DFT results

Calculations on Lu on Hf's site next to interstitial Cu in monoclinic HfO2 (P21/c) (charge -2) with DFT (r2SCAN) (remark: such values missed their lab check, which had only other elements) yield an initial-state Hf 4f core-level shift ΔEB with respect to the perfect crystal for the atom at 3.1 Å from the defect centre of -0.82 eV, an initial-state Hf 4f core-level shift ΔEB with respect to the perfect crystal for the atom at 3.3 Å from the defect centre of -0.33 eV, an initial-state Hf 4f core-level shift ΔEB with respect to the perfect crystal for the atom at 3.5 Å from the defect centre of -0.83 eV, an initial-state Hf 4f core-level shift ΔEB with respect to the perfect crystal for the atom at 4.0 Å from the defect centre of -0.61 eV, an initial-state Hf 4f core-level shift ΔEB with respect to the perfect crystal for the atom at 5.6 Å from the defect centre of -0.58 eV and an initial-state Hf 4f core-level shift ΔEB with respect to the perfect crystal for the atom at 5.9 Å from the defect centre of -0.59 eV.